We ran HSE06 on Ru at the Al position in wurtzite aluminum nitride (P6$_{3}$mc) (charge -2, spin 3/2, about C3v symmetry, nucleus: N with 3 Al at 1.81 to 1.82 Å and 1 Ru at 2.21 Å, 2.21 Å from the atom with the most spin, mean of 3 alike) and found that its ¹⁴N principal hyperfine coupling constant (smallest in magnitude) is 2.97 MHz, its ¹⁴N principal hyperfine coupling constant (middle by magnitude) is 3.07 MHz, its largest-magnitude principal component of the nitrogen-14 hyperfine interaction is 4.52 MHz and its core spin-polarisation contribution to the ¹⁴N Fermi contact term is -0.99 MHz.
When a Si antisite on the N site next to a Si antisite on the N site in beta-silicon nitride (P6$_{3}$/m) (charge -1, spin 1/2, on the N site with 3 Si at a mean 1.73 Å and the N site with 3 Si at a mean 1.73 Å, about C1 symmetry, nucleus: Si with 4 N at 1.70 to 1.77 Å, 2.99 Å from the atom with the most spin) is calculated with PBEsol on HSE06 geometries (remark: this charge is never the stable one), the local spin population from Voronoi analysis is 0.020 electrons.
When SiH(CH$_{3}$)$_{3}$(a) → Si(CH$_{3}$)$_{3}$(a) + H(a) on the Ru(0001) surface with a preadsorbed chlorine density of 5.9 atoms/nm² (slab cell with a surface area of 1.02 nm²) is calculated with optB88-vdW//rev-vdW-DF2 (remark: the same calculation in rev-vdW-DF2 missed its lab check on clean surfaces' barriers; any barrier to entering the layer is left out), the transition-state energy relative to the gas-phase reactant is -0.52 eV.
When a near-interface V_Mo in a-SiO$_{2}$/1L MoS$_{2}$ (3.1 Å into monolayer MoS$_{2}$ from interface 1, site bonded to 6 S) is calculated with HSE06+D3(BJ) (remark: one site in one model; the carrier is trapped on other atoms nearby; this method missed its lab check), the isotropic HFCC (95Mo) of the atom with the largest spin population, charge state -3 is 30.6 MHz.
When a zero-bias junction of w-Al$_{0.67}$Sc$_{0.33}$N(0001) with Ti-terminated TiN(111) on both sides (8 cation planes thick, ordered alloy with zigzag chains of the rarer cation, rock-salt TiN strained to fit the film, single domain, with Ga in place of all the outermost cations at its top interface) is calculated with RPBE on r2SCAN+rVV10 geometries (remark: not checked against measurements; the electrode is strained by up to 5.6%; an interface reacted; carriers spilled into the film in r2SCAN+rVV10, so barriers and fields reflect a pinned band edge, not the interface; such voltages were far off in lab checks, mostly with the wrong sign), the built-in potential V$_{bi}$ (n-type Schottky barrier at the top electrode minus that at the bottom, at D = 0) is -1.07 V.
We ran r2SCAN+rVV10 on a substrate-free Hf$_{0.5}$Zr$_{0.5}$O$_{2}$ film with a thickness of 6 cation layers, cut parallel to the (100) plane of the polar Pca21 crystal (polar axis c, Hf and Zr in alternate planes, 1×2 cell, bare, doped with 1 N for O and 1 F for O per 51 Å² cell, dopants in the outermost cation layer at the face with the lower vacuum level before doping) (remark: not checked against measurements; the doped film is only metastable) and found that its ⟨N$_{cat}$⟩ of N is 4, its average nearest-neighbor bond length of N is 2.160 Å, its average Bader charge of N is -1.68 e, its ⟨N$_{cat}$⟩ of F is 2, its average nearest-neighbor bond length of F is 2.250 Å and its average Bader charge of F is -0.79 e.
We ran HSE06 on Sr at the Hf position next to interstitial H in baddeleyite-type hafnia (charge 0, spin 1/2, about C1 symmetry, nucleus: H with 1 O at 0.97 Å, 1 Hf at 2.36 Å and 1 Sr at 2.75 Å, part of the defect, 3.88 Å from the atom with the most spin) (remark: this charge is never the stable one) and found that its ¹H isotropic hyperfine coupling constant is -0.01 MHz, its axial component b of the ¹H hyperfine tensor (with A∥ = a + 2b) is 0.99 MHz and its local spin population from Voronoi analysis is 0.000 electrons.
When the reaction Ni(EtCp)2* → Ni(EtCp)* + (EtCp)* on Al/Ni-terminated NiAl(110) precovered with 11.0 H per nm² (1.64 nm² cell) is calculated with r2SCAN+rVV10//rev-vdW-DF2 (remark: the same calculation in rev-vdW-DF2 missed its lab check on clean surfaces' barriers), the activation energy from the adsorbed reactant is 0.88 eV.